Simulation summary

When In<sub>3</sub>Al<sub>3</sub>NP<sub>5</sub> in P3m1, No. 156 (ε_[1-100] = +1.5%, uniaxial) is calculated with DFT (PBEsol), the E<sub>strained</sub> − E<sub>unstrained</sub> is 1.405 meV atom⁻¹ and the tension-positive uniaxial stress is 1.508 GPa.
When MgZn2O3 in P3m1 (+4.5% biaxial strain in the (0001) plane) is calculated with r2SCAN meta-GGA, the E<sub>strained</sub> − E<sub>unstrained</sub> is 37.13 meV atom⁻¹ and the average in-plane stress (tensile positive) is 10.86 GPa.
When CdAlSbSe in R3m, No. 160 ((0001) in-plane biaxial strain of -1.2%) is calculated with DFT (PBEsol), the E<sub>strained</sub> − E<sub>unstrained</sub> is 2.833 meV atom⁻¹ and the average in-plane stress (tensile positive) is -1.245 GPa.
We ran PET-MAD-S 1.6 (machine-learned potential) on molybdenum phosphide in P-6m2, No. 187 (ε_[1-100] = +0.8%, uniaxial) and found that its E<sub>strained</sub> − E<sub>unstrained</sub> is 0.918 meV atom⁻¹ and its tension-positive uniaxial stress is 2.416 GPa.